Simulation summary

Ge35Te35Se30 glass; r2SCAN with HSE06's shift (remark: a learned potential made the glass); refractive index at 1550 nm 3.463